First-principles data

1. Al-site Ru at the [1-10] symmetric tilt Σ3 (111) grain boundary in CsCl-type NiAl, area per solute atom of 0.57 nm²: RPBE (remark: not checked against measurements) min E_seg vs. substitutional solute in bulk NiAl (E_seg < 0: segregation favored) -0.47 eV